Calculated properties

We ran r2SCAN on an O atom (bonded to 2 In and 1 Zn; 2.90 Å from the defect) at interstitial H (charge -1; as a hydroxyl; nearest metals In at 2.5 Å, Zn at 2.6 Å, In at 2.6 Å, Ga at 2.8 Å and Zn at 2.8 Å) in a-InGaZnO₄ (cooling rate 3 K/ps) (remark: not checked against measurements; a learned potential made the glass; it may ionize in a larger cell; metals trap two of the electrons, and in HSE06 such forms are almost never as stable as charge +1; without the cell's charged background, about 0.2 eV higher per unit of positive charge; with the core hole its sign may differ) and found that its initial-state ΔBE(O 1s) vs. the O mean in the defect-free film is -0.40 eV and its initial-state chemical shift of the O 1s XPS binding energy from the same atom's defect-free value is 0.02 eV.